Crystal & Space group & Theory & Remark & Result \\
\hline
trigonal MnRu$_{2}$Al$_{3}$ & P$\bar{3}$m1, #164 & DFT (r2SCAN) & - & volume 13.4 Å^3/atom \\
orthorhombic CoGaSn$_{2}$Sb$_{3}$ & Pmn2$_{1}$, #31 & r2SCAN+rVV10 & - & volume 23.4 Å^3/atom \\
Ce2YH6 & I4/mmm & DFT (r2SCAN) & the magnetic order is undecided & largest local moment 0.91 μB; net magnetization 0.00 T; abs(P(E$_{F}$)) 0.00 %; energetic preference for ferromagnetism over the lowest-lying alternative ordering -2 meV per magnetic atom \\
rhombohedral In$_{4}$B & R$\bar{3}$, #148 & DFT (r2SCAN) & - & theoretical density 6.59 g cm⁻³; energy of cohesion 3.08 eV per atom; D(E$_{F}$) 0.31 per eV per atom \\